Simulation summary

## monoclinic InGaO3 (space group C2/m), (100) surface, 6.4 Å film
GLLB-SC results
calculated min. direct gap: 4.309 eV
experiment: bulk InGaO3 (β-Ga2O3 type, C2/m): band gap 3.3 eV (approximate)